Simulation summary

- underdense amorphous InGaZnO4 of density 4.75 g/cm³, H atom (neighbours Zn at 1.57 Å (which has 3 O); nearest O at 2.65 and 2.70 Å) with the most spin in its sphere at interstitial H (charge 0; as H on metal; nearest metals Zn at 1.6 Å, Ga at 3.5 Å, Ga at 4.1 Å, Ga at 4.2 Å and In at 4.4 Å): LAK on r²SCAN geometries (remark: a learned potential made the glass; this form is never the stable one in HSE06) integrated s spin density within the atom's PAW sphere 0.172 electrons